HSE06 predicts that In_P^0 in tetragonal In5NP4 (space group I-4) (30-atom supercell) has a theoretical widest band gap in the vicinity of the Fermi level of 0.312 eV and a theoretical energy gap between occupied and unoccupied states of 0.299 eV. HISS gives In_Sn in cubic Mg4HfSnO8 (space group F-43m) (sublattice concentration 1/4) a theoretical widest band gap in the vicinity of the Fermi level of 5.402 eV, a theoretical energy gap between occupied and unoccupied states of 0.000 eV, a net spin magnetisation per cell of 1 μB and a largest atomic spin magnetic moment of 0.152 μB.